Calculated properties

With r2SCAN+rVV10, we obtain for BaBS3 in P1 a nearest neighbours (B–S) of 1.77 Å, a nearest neighbours (S–S) of 2.08 Å and a nearest neighbours (Ba–S) of 3.05 Å. Calculations on ordered Hf₀.₂₅Ti₀.₇₅As in P3m1 with DFT-r2SCAN yield an interband ε2 (0.5 eV) of 51, an interband ε2 (0.75 eV) of 44, an interband ε2 (1 eV) of 36, an interband ε2 (1.25 eV) of 33, an interband ε2 (1.5 eV) of 23 and an interband ε2 (2 eV) of 16.